Crystal	System	Functional	Remark	Result
hydroxylated α-Al2O3(0001), with 15.3 bridging OH per nm²	Al atom (in C2H6AlO; bonded to O and C, and to 2 O of the surface) of the adsorbed product of the step O-AlEt2* + H2O → O-AlEt(OH)* + C2H6 (earlier: AlEt3 monomer binds at O-H and loses Et as C2H6), coverage 0.73 per nm²	HSE06 ΔSCF on r2SCAN+rVV10 geometries	not checked against measurements; the product may have lower forms	Al 2p3/2 CLS (reference: Al coordinated to 3 C in a free Et3Al molecule) -1.42 eV
clean RuAl(110) slab	surface Al atom (bonded to 6 Ru and 3 Al, and to Cl of the adsorbate; level with the adsorbate-free surface's top heavy atom) beside reacted WOCl4 (split into Cl3OW (on Al and Ru) and Cl (on Al and Ru)), adsorption density 1.00 nm⁻²	PBEsol ΔSCF on r2SCAN+rVV10 geometries	its lab check passed, but had no case like this; other products may be lower	Al 2p3/2 core-level shift with respect to the substrate line 0.57 eV
clean NiAl(110) slab	surface Al atom (bonded to 6 Ni and 3 Al, and to Cl of the adsorbate; 0.2 Å above the adsorbate-free surface's top heavy atom; one of 4 alike) beside reacted SnCl4 (split into Cl3Sn (on Al and Ni) and Cl (on Al and Ni)), adsorption density 1.08 nm⁻²	r2SCAN ΔSCF on r2SCAN+rVV10 geometries	its lab check passed, but had no case like this; other products may be lower	Al 2p3/2 core-level shift with respect to the substrate line 0.38 eV; ΔBE_initial(Al 2p3/2) vs. substrate peak 0.46 eV; final-state contribution to the Al 2p3/2 core-level shift relative to the substrate peak -0.08 eV